Calculated properties

non-crystalline In–Ga–Zn oxide with [In]:[Ga]:[Zn] = 3:2:1, O atom (bonded to 1 In, 1 Ga and 1 Zn; 3.67 Å from the defect) at an O vacancy holding one H (charge +1; as H on metal; the missing O was bonded to 1 In, 1 Ga and 1 Zn; nearest metals Ga at 1.8 Å, Zn at 1.9 Å, In at 2.3 Å, Ga at 3.2 Å and Ga at 3.5 Å) by HSE06 on r2SCAN geometries (remark: such values missed their lab check; a learned potential made the glass) → ¹⁷O C_Q 5.43 MHz
pristine Cu(110), ordered monolayer of the carboxylic acid C19H38O2 (R-COOH → RCOO* + ½ H2, R = octadecyl), 5.58 molecules per nm², 1 per cell by rev-vdW-DF2 (remark: this kind of calculation missed its lab check) → monolayer thickness (top atom of the uncoated surface to top atom of the molecules, excluding H) 24.1 Å
monoclinic HfO2, phosphorus interstitial (P(i)), charge +3, no free-carrier scattering, 1e20 defects/cm³, 300 K, relaxation-time approximation by r2SCAN + T-matrix and Boltzmann transport (remark: this method missed its lab check on dopants that give free carriers; the defect's scattering is probably a little low; the host's anharmonic force constants fit less well than usual) → phonon frequency at 50% cumulative lattice thermal conductivity 2.0 THz, mean free path below which phonons carry 50% of the heat 42 nm
reaction Rh(CH2CHCHCH2)(Cp)* → Rh(CH2CHCHCH2)* + (Cp)* on Rh(211) precovered with 7.3 CO per nm², 1.78 nm² cell by optB88-vdW//rev-vdW-DF2 (remark: the same calculation in rev-vdW-DF2 missed its lab check on clean surfaces' barriers; DFT didn't follow the whole path) → intrinsic activation energy of the surface step, from the adsorbed reactant 1.73 eV, apparent activation barrier, referenced to the gas-phase reactant -1.46 eV
CH3CH2CH2CH2* → CH3CH2CHCH2* + H* on Ir(100) by harmonic transition-state theory on r2SCAN+rVV10//rev-vdW-DF2 (remark: the same calculation in rev-vdW-DF2 missed its lab check on barriers) → log10 of the forward rate coefficient in s⁻¹ at 200 °C 11.5, log10 of the forward rate coefficient in s⁻¹ at 300 °C 11.7, log10 of the forward rate coefficient in s⁻¹ at 400 °C 11.9, 300 °C reverse rate constant per site at unit coverages, log10(k/s⁻¹) 4.8
Si(100)-(2×1), with one Br on each dimer atom, one impact of a neutral 25 eV Cl atom, incident along the normal, on a line that passes 0.93 Å from Br 2.1 Å above the top and 0.70 Å from Si at the top, slab at 0 K, depths below the host's highest atom, negative above it by r2SCAN molecular dynamics (remark: one trajectory, not a mean) → slab KE at t = 0.8 fs 0.00 eV, slab KE at t = 6.1 fs 0.00 eV, slab KE at t = 11.5 fs 0.00 eV, slab KE at t = 16.9 fs 0.01 eV, slab KE at t = 22.7 fs 0.63 eV, slab KE at t = 25.8 fs 3.33 eV
hexagonal wurtzite Al0.75Sc0.25N with a cation-site Ti fraction of 8.33% and an anion-site C fraction of 8.33%, stress-free, one quasi-random Al32Sc12Ti4C4N44 cell, uniform polarization reversal through the layered hexagonal structure by HSE06 on r2SCAN+rVV10 geometries (remark: not checked against measurements) → switching barrier Eb 91.4 meV per formula unit
bare wurtzite ZnO(10-10), surface Zn atom (bonded to 3 O, and to O of the adsorbate; level with the adsorbate-free surface's top heavy atom) beside the adsorbed product of the step AlMe2(OiPr) → AlMe(OiPr)* + Me*, coverage 0.75 per nm² by r2SCAN ΔSCF on r2SCAN+rVV10 geometries (remark: its lab check passed, but had no case like this; its calibration, in a metal, may not carry over; the product may have lower forms) → BE(Zn 2p3/2) relative to E_vac of the surface prior to adsorption (single-line experimental calibration) 1026.23 eV